Simulation summary

Formula; Symmetry; Functional; Result
C14H20N2NaO2P; No. 9; r2SCAN+rVV10; effective mass of electrons 3.20 m₀
CoLa4O8; No. 65; r2SCAN+U; Js 0.065 T
Li3NpV2Se6; P-1; r2SCAN; occupied Se 4p band center relative to the valence band maximum -2.84 eV
Ga3Hf2; No. 43; r2SCAN; "Hf 5d PDOS at EF (states/eV/Hf atom) 0.77; Ga 4s PDOS at EF (states/eV/Ga atom) 0.013; Ga 4p PDOS at EF (states/eV/Ga atom) 0.15"
Nb14Ba4O23; No. 65; HSE06; calculated electronic band gap 0.00 eV
Pt3Pd4Mn2; No. 12; r2SCAN; "n(Mn 3d) per atom summed over filled states 5.4; normalized first moment of the occupied Mn 3d projected density of states about EF -2.93 eV; n(Pd 4d) per atom summed over filled states 9.3; normalized first moment of the occupied Pd 4d projected density of states about EF -2.79 eV; n(Pt 5d) per atom summed over filled states 9.1; normalized first moment of the occupied Pt 5d projected density of states about EF -3.05 eV"
Ni3GeS4; C2; r2SCAN; valence-band separation Ev1 − Ev2 within the VBM spin channel 0.05 eV
C17H15NNiO5S; P-1; r2SCAN+rVV10; calculated minimum vertical gap between the valence and conduction bands 1.90 eV